First-principles data

fluorinated α-Al2O3(0001), θ(F) = 15.3 nm⁻², reaction Al* + 3 F* + PMe3(g) → Al vacancy + AlF3(PMe3)(g) at a top Al atom (originally bonded to 3 O and 3 F), periodic surface cell, 1.37 nm² in area / HSE06-D3(BJ)//r2SCAN+rVV10 (remark: not checked against measurements) / net reaction energy per atom removed: 2.93 eV
MgF2 (110) surface, reaction Mg* + 2 F* + NH3(g) → Mg vacancy + MgF2(NH3)(g) at a top Mg atom (originally bonded to 5 F), periodic surface cell, 1.58 nm² in area / r2SCAN+rVV10 (remark: not checked against measurements) / net reaction energy per atom removed: 4.93 eV
fluorinated bixbyite In2O3(111), with 3.4 F per nm², reaction In* + 3 F* + 3 Hhfac(g) → In vacancy + In(hfac)3(g) + 3 HF(g) at a top In atom (originally bonded to 3 O and 3 F), 1.78 nm² cell / rev-vdW-DF2//r2SCAN+rVV10 (remark: r2SCAN+rVV10 missed its lab check on which materials etch) / net reaction energy per atom removed: 3.95 eV
CoCl2 (10-14) surface, reaction Co* + 2 Cl* + PEt3(g) → Co vacancy + CoCl2(PEt3)(g) at a top Co atom (originally bonded to 5 Cl), periodic surface cell, 1.49 nm² in area / RPBE//r2SCAN+rVV10 (remark: not checked against measurements; another spin state is close in energy) / net reaction energy per atom removed: -0.31 eV
solid AlF3 in R-3c, etch reaction AlF3(s) + CH4(g) → AlF2(CH3)(g) + HF(g) / r2SCAN+rVV10 / net reaction energy per atom removed: 5.20 eV
solid ZnCl2 in Pna21, etch reaction ZnCl2(s) + en(g) → ZnCl2(en)(g) (en = ethylenediamine) / rev-vdW-DF2//r2SCAN+rVV10 (remark: only r2SCAN+rVV10 has a lab check's verdict) / net reaction energy per atom removed: -0.23 eV
bulk LaF3 in P-3c1, etch reaction LaF3(s) + CH3SH(g) → LaF2(SCH3)(g) + HF(g) / RPBE//r2SCAN+rVV10 (remark: only r2SCAN+rVV10 has a lab check's verdict) / net reaction energy per atom removed: 3.40 eV
NiF2 (110) surface, reaction Ni* + 2 F* + 2 SiCl4(g) → Ni vacancy + NiCl2(g) + 2 SiFCl3(g) at a top Ni atom (originally bonded to 5 F), periodic surface cell, 1.20 nm² in area / RPBE//r2SCAN+rVV10 (remark: r2SCAN+rVV10 missed its lab check on which materials etch) / net reaction energy per atom removed: 0.67 eV
amorphous HfO2 with 6.7×10¹⁴ F atoms/cm², reaction Hf* + 4 F* + Hacac(g) → Hf vacancy + HfF3(acac)(g) + HF(g) at a top Hf atom (originally bonded to 5 F and 1 O), periodic surface cell, 1.19 nm² in area / HSE06-D3(BJ)//r2SCAN+rVV10 (remark: r2SCAN+rVV10 missed its lab check on which materials etch; one patch of a glass that a learned potential made; the surface is metastable, as it has a lower form) / net reaction energy per atom removed: 3.69 eV
fluorine-passivated β-Ga2O3(010) with 11.6 fluorine atoms per nm², reaction Ga* + 3 F* + CH3SH(g) → Ga vacancy + GaF2(SCH3)(g) + HF(g) at a top Ga atom (originally bonded to 3 F and 2 O), periodic surface cell, 1.37 nm² in area / r2SCAN+rVV10 (remark: this method missed its lab check on which materials etch; the surface is metastable, as it has a lower form) / net reaction energy per atom removed: 4.67 eV
β-ZrF4(-111) surface, reaction Zr* + 4 F* + TMEDA(g) → Zr vacancy + ZrF4(TMEDA)(g) (TMEDA = tetramethylethylenediamine) at a top Zr atom (originally bonded to 6 F), periodic surface cell, 1.80 nm² in area / HSE06-D3(BJ)//r2SCAN+rVV10 (remark: not checked against measurements) / net reaction energy per atom removed: 0.59 eV
solid ZnF2 in P42/mnm, etch reaction ZnF2(s) + H2(g) → ZnHF(g) + HF(g) / r2SCAN+rVV10 / net reaction energy per atom removed: 3.10 eV